Calculated properties

## cubic Cd1 Cs4 Te3 (P2_13, cubic)
r2SCAN+rVV10 results
mean atomic volume: 48.3 A^3/atom

## monoclinic Al3 B3 H3 O12 Y1 (Cc, monoclinic)
r2SCAN+rVV10 results
mean atomic volume: 8.4 A^3/atom

## rhombohedral Cu1 Lu1 Te2 (R3m, rhombohedral)
r²SCAN results
D_calc: 7.32 g/cc
cohesive energy of the solid: 4.17 eV per atom

## Hf2O (Pnnm), (110) surface
r²SCAN results
E_surf: 1.99 J/m²

## rhombohedral B2 C1 V2 (R-3m, rhombohedral)
r²SCAN results
bulk modulus K: 264 GPa

## monoclinic Ge1 Hf3 O16 Ti4 (P2/c, monoclinic)
r²SCAN results
G: 82 GPa
modulus of elasticity: 214 GPa

## cubic O4 Pb3 Zn1 (P2_13, cubic)
HSE results
formation enthalpy: -1.06 eV per atom

## rhombohedral C1 N1 Nb1 Ti1 (R3m, rhombohedral), (10-14) slab
r²SCAN results
E_surf: 1.59 J/m²

## monoclinic Ir1 S1 Si1 (P2_1/c, monoclinic)
HSE results
calculated E_g (direct): 1.62 eV
calculated band gap including spin-orbit coupling: 0.54 eV
D_calc: 9.03 g/cc
energy relative to competing phases: 80 meV/atom

## monoclinic Cs2 Sn1 Te3 (C2/m, monoclinic)
HSE results
magnetic moment per atom: 0.00 μB per atom

## monoclinic Nb1 O5 V1 (Cc, monoclinic)
a switching path (energies and Berry phases in r2SCAN+U) results
theoretical polarization switching field: 5.2 MV/cm

## cubic Fe1 Gd1 Pd6 (Fm-3m, cubic)
r²SCAN results
bulk modulus K: 155 GPa

## TiV3Mn6Fe8Si6 (Pmmm)
r²SCAN results
bulk modulus K: 250 GPa

## tetragonal Ge3 S8 Si1 (I-4, tetragonal), (100) slab
r2SCAN+rVV10 results
ionization energy: 6.13 eV

## Co4Mn19S14 (P-4m2)
r²SCAN results
formation enthalpy: -0.83 eV per atom

## cubic H1 K3 Te1 (Pm-3m, cubic)
HSE results
calculated bandgap: 3.86 eV

## tetragonal Al2 Te4 Zn1 (I-42m, tetragonal), gap: G0W0, wavelength: 193, thickness: 500
an independent-particle absorption spectrum (r2SCAN, shifted to G0W0's gap) results
calculated optical absorption edge minus bandgap: 0.16 eV
refractive index n (λ = 193 nm): 2.12
birefringence at 193 nm: 0.248

## trigonal N4 Tb5 Y1 (P-3m1, trigonal)
GGA-PBEsol results
lowest optical phonon frequency at Γ: 33 cm^-1
highest Γ-point phonon frequency without LO–TO splitting: 507 cm^-1
ν(Y) for oscillation in unison with its own images: 63 cm^-1

## PbGeTeSe (Cm)
HSE06 with spin-orbit coupling results
overall uniaxial spin fraction at the valence band maximum in HSE06: 73 %
HSE06 VBM valley splitting: 0.000 meV
Rashba-like share of the spin pattern at the top of the valence band (HSE06 hybrid functional): 58 %

## hexagonal Ir1 Re2 Ru1 (P-6m2, hexagonal)
time-dependent r2SCAN results
TDDFT principal electron energy-loss peak position: 30.1 eV

## monoclinic Li3 Mn3 Sn2 (C2/m, monoclinic), (001) slab
r²SCAN results
E_surf: 0.59 J/m²

## rhombohedral B2 Mg1 O6 Ti1 (R-3, rhombohedral), temperature: 300
Boltzmann equation in PET-MAD, on a structure that the potential relaxed and DFT didn't results
wave-like tunneling fraction of κ_L at 300 K from the Boltzmann transport equation with a machine learning potential: 3.87 %
4-phonon scattering normalised by total scattering for heat-transporting modes at 300 K (phonon Boltzmann equation, MLFF): 5.9 %
cutoff MFP giving half of the total lattice thermal conductivity at 300 K by the BTE with a machine-learned force field: 19.9 nm
300 K lattice thermal conductivity (LTC) along a from the Peierls–Boltzmann equation using a machine-learned potential: 12.13 W/m·K
κ_lat along the b axis at 300 K from the phonon Boltzmann equation with a machine-learned potential: 12.13 W/m·K
c-axis lattice thermal conductivity at 300 K from the Boltzmann transport equation with a machine-learned potential: 8.39 W/m·K

## KBaTiNbO6 (Pmn21)
r²SCAN results
formation enthalpy: -3.09 eV per atom

## monoclinic As4 O12 Si3 (C2, monoclinic), gap: HSE06
the Bethe-Salpeter equation (on r2SCAN's bands) results
S_1 exciton binding energy (BSE): 1.169 eV
energy of the first bright exciton relative to the lowest singlet exciton: 0.000 meV
splitting between the lowest singlet and the first non-dark singlet: 0.000 meV
total oscillator strength f_tot of the first bright exciton: 1.75 per nm³
oscillator strength of the first bright exciton along its strongest polarization direction: 5.3 per nm³
energy of the lowest singlet exciton relative to the lowest triplet: 614.7 meV